r2SCAN gives TiNi3GeSi3 [Pm, no. 6] an electronic density of states near the Fermi level (within about 0.2 eV) of 0.499 states/eV per atom.
HSE06@PBE gives NaCO2 [P2_1/c, no. 14] (-0.5% uniaxial strain parallel to [010]) a calculated Eg of 5.25 eV.
rSCAN predicts that AuIn2 [P-3m1, no. 164] has a density of states at the Fermi energy of 0.364 states/eV per atom.
LDA predicts that Na2NCl [P-6m2] has a formation energy per atom of -1.14 eV per atom.
PBEsol predicts that Ge2SiN4 [Cc, no. 9] (at a pressure of 16 GPa) (remark: doubtful) has a direction-averaged hole mass mh (harmonic mean) of 1.263 m₀.
PBEsol predicts that scheelite SrWO4 [I41/a] (+1.2% uniaxial strain along [001]) has a wavenumber of the lowest-lying optical phonon at the Brillouin zone centre (negative if imaginary) of 66.13 cm⁻¹, a ⟨ε∞⟩ of 3.623, a n∞ (orientational average) of 1.903 and a double refraction (ne − no) of 0.018. In the lab, unstrained SrWO4 (I41/a) shows a refractive index of 1.8618 (at 589 nm, in the basal plane).
PBE+U predicts that Na3V2FeO6 [C2/m, no. 12] has a V/N of 11.0 Å^3/atom.
PET-OMAD-S (machine-learned potential) gives CuPt-ordered InGaP2 [R3m, no. 160] a V/N of 22.8 Å^3/atom.
PBEsol predicts that Ni3Au [Pm-3m, no. 221] has a mass density of 12.85 g/cc, an average nearest-neighbor distance of 2.574 Å, a length of lattice vector a of 3.640 Å and a mean Ni-site bond distance (CN = 12) of 2.574 Å.
WC predicts that NaHTeO4 [P2_1/c, no. 14] has a calculated minimum direct energy gap of 2.496 eV.
RPBE gives Mo2N (dimolybdenum nitride) [P6_3/mmc, no. 194] an electronic density of states near the Fermi level (within about 0.2 eV) of 0.819 states/eV per atom.
PBEsol predicts that shandite Co3Sn2S2 (biaxially strained by -3% in the (11-20) plane) has an out-of-plane strain ε⊥ for the (11-20) orientation of 2.820 %.